First-principles data

Compound  Space group  Case  Method  Remark  Result
Y₄Bi₃Sb  No. 221  +4.5% shear, axes [110] and [001]  MACE-MPA-0 (machine-learned potential)  -  strain energy 4.316 meV atom⁻¹; stress in shear 0.967 GPa
SnGe₇Si₄  No. 8  under biaxial strain of -2.25% in the (010) plane, other dimensions fixed  PET-OMat-S (machine-learned potential)  -  strain energy 12.58 meV atom⁻¹; mean in-plane normal stress in the tension-positive convention -3.981 GPa
antifluorite Na2Se  Fm-3m  +2% biaxial strain in the (110) plane  DFT-PBEsol  -  strain energy 2.320 meV atom⁻¹; mean in-plane normal stress in the tension-positive convention 0.972 GPa
GeSe2  I-42d  +4.5% uniaxial strain along [001], other dimensions held  DFT-PBE  -  strain energy 4.509 meV atom⁻¹; axial stress under uniaxial loading (tensile positive) 1.328 GPa
MgGaAlO₄  No. 74  under biaxial strain of +2% in the (001) plane, other dimensions fixed  PET-OMAD-S (machine-learned potential)  -  strain energy 9.318 meV atom⁻¹; mean in-plane normal stress in the tension-positive convention 7.117 GPa
CdHgZn2S4  P3m1  -1% biaxial strain in the (10-10) plane  SevenNet-l3i5+D3(BJ) (machine-learned potential)  -  strain energy 1.241 meV atom⁻¹; mean in-plane normal stress in the tension-positive convention -0.894 GPa
SnPtS₂Se₂  -  two-dimensional structure, biaxial in-plane strain ε = +1.2%  RPBE  doubtful: it includes the strain energy of another functional's geometry  strain energy -1.405 meV atom⁻¹
molybdenum(IV) sulfide  -  two-dimensional structure, biaxial in-plane strain ε = +1.2%  REBO (force field)  -  strain energy 5.102 meV atom⁻¹; average in-plane stress (tensile positive) 2.299 N/m
MgZn₃S₄  No. 6  +2.4% axial strain in the [010] direction  RPBE  -  strain energy 2.596 meV atom⁻¹; axial stress under uniaxial loading (tensile positive) 1.536 GPa
corundum-type titanium sesquioxide  No. 167  +2% isotropic strain within the (101̄0) plane  PW91  -  strain energy 8.470 meV atom⁻¹; mean in-plane normal stress in the tension-positive convention 6.356 GPa
MnFePd₆  No. 225  +1.5% isotropic strain within the (001) plane  CHGNet 0.3.0 (machine-learned potential)  -  strain energy 1.641 meV atom⁻¹; mean in-plane normal stress in the tension-positive convention 0.989 GPa
CdHgPCl  No. 25  under biaxial strain of +2.4% in the (010) plane, other dimensions fixed  PBE+D3(BJ)  -  strain energy 7.011 meV atom⁻¹; mean in-plane normal stress in the tension-positive convention 1.559 GPa
GaAl  No. 12  under biaxial strain of +3% in the (001) plane, other dimensions fixed  MACE-MPA-0 (machine-learned potential)  -  strain energy 11.94 meV atom⁻¹; mean in-plane normal stress in the tension-positive convention 3.304 GPa
Zr6NiTe2  P-62m  -0.8% biaxial strain in the (10-10) plane  SevenNet-l3i5 (machine-learned potential)  -  strain energy 1.057 meV atom⁻¹; mean in-plane normal stress in the tension-positive convention -0.994 GPa
hexagonal-diamond germanium  -  +2.4% axial strain in the [112̄0] direction  GFN1-xTB (tight binding)  -  strain energy 3.560 meV atom⁻¹; axial stress under uniaxial loading (tensile positive) 1.857 GPa
YScIn₂N₄  No. 166  -4.5% axial strain in the [112̄0] direction  MACE-MPA-0 (machine-learned potential)  -  strain energy 21.21 meV atom⁻¹; axial stress under uniaxial loading (tensile positive) -12.14 GPa